Computed values

| Compound | Symmetry | System | Theory | Remark | Result |
|---|---|---|---|---|---|
| AgZn | Pm-3m | on the lattice of MnZn | DFT-PBEsol | - | mean NN distance 2.547 Å; mean Ag-site bond distance (CN = 8) 2.547 Å |
| Fe2PtMn9 | P4/mmm | on the lattice of Fe2PtNi9 | DFT (LDA) | doubtful | mean NN distance 2.422 Å; mean Mn-site bond distance (CN = 12) 2.468 Å |
| Os<sub>2</sub>P<sub>2</sub>NCl | Pc | -2.25% uniaxial strain along [010], other dimensions held | DFT (LDA) | - | mean NN distance 2.078 Å; shortest Cl–neighbor distance in the first coordination shell 2.244 Å; longest Cl–neighbour distance in the first coordination sphere 2.316 Å |
| V<sub>3</sub>C<sub>2</sub>F | P-4m2 | +2.4% biaxial strain in the (001) plane, other dimensions held | DFT-PBE | - | mean NN distance 2.131 Å; shortest V–neighbor distance in the first coordination shell 2.069 Å; longest V–neighbour distance in the first coordination sphere 2.269 Å |
| ZrPtS4 | P2/m | -4.5% biaxial strain in the (100) plane, other dimensions held | PBE+D3(BJ) | - | mean NN distance 2.432 Å; shortest Pt–neighbor distance in the first coordination shell 2.399 Å; longest Pt–neighbour distance in the first coordination sphere 2.443 Å |
| Co<sub>2</sub>PAs<sub>2</sub>Cl | P2<sub>1</sub> | +2.4% shear strain between [001] and [010] | DFT-PBEsol | - | mean NN distance 2.265 Å; shortest As–neighbor distance in the first coordination shell 2.233 Å; longest As–neighbour distance in the first coordination sphere 2.596 Å |
| MgY<sub>2</sub>S<sub>4</sub> | Fd-3m | on the lattice of MgSc2S4 | DFT-PBEsol | - | mean NN distance 2.419 Å; mean Y-site bond distance (CN = 6) 2.618 Å |
| ordered Si<sub>0.5</sub>Sn<sub>0.25</sub>Ge<sub>0.25</sub> | P31m | -3% biaxial strain in the (0001) plane, other dimensions held | DFT-PBEsol | - | mean NN distance 2.386 Å; shortest Ge–neighbor distance in the first coordination shell 2.327 Å; longest Ge–neighbour distance in the first coordination sphere 2.611 Å |